Calculated properties

formula, case, method, remark, In 3d XPS binding energy shift vs. the mean over In atoms in the defect-free film [eV]
amorphous indium gallium oxide with an atomic In:Ga ratio of 1:2, "In atom (neighbours O at 2.12, 2.15, 2.17, 2.19, 2.29 and 2.31 Å; nearest metal Ga at 3.15 Å), pristine, quenched model 3", LAK ΔSCF on r2SCAN geometries, not checked against measurements; a learned potential made the glass, 0.20
amorphous In-Ga oxide (In:Ga = 3:1), "In atom (with a share of the trapped electrons; neighbours O at 2.06, 2.10, 2.24 and 2.32 Å; nearest metal In at 2.66 Å; 5.21 Å from the defect) at interstitial H (charge -1; as a hydroxyl; nearest metals In at 2.5 Å, In at 2.5 Å, In at 2.8 Å, In at 3.0 Å and In at 3.3 Å)", LAK ΔSCF on r2SCAN geometries, "not checked against measurements; a learned potential made the glass; it may ionize in a larger cell; metals trap two of the electrons, and in HSE06 such forms are almost never as stable as charge +1; includes a lasting rearrangement of the glass; without the cell's charged background, about 0.2 eV higher per unit of positive charge", -0.41
a-In–Ga–Zn–O with cation ratio In:Ga:Zn = 4:1:1, "In atom (with a share of the trapped electrons; neighbours O at 2.06, 2.21, 2.25 and 2.29 Å; nearest metal In at 2.87 Å; 1.88 Å from the defect) at an O vacancy (charge 0; the missing O was bonded to 3 In and 1 Zn; nearest metals In at 1.9 Å, In at 2.2 Å, Zn at 2.5 Å, In at 2.6 Å and Ga at 3.2 Å)", HSE06 ΔSCF on r2SCAN geometries, not checked against measurements; a learned potential made the glass, -0.67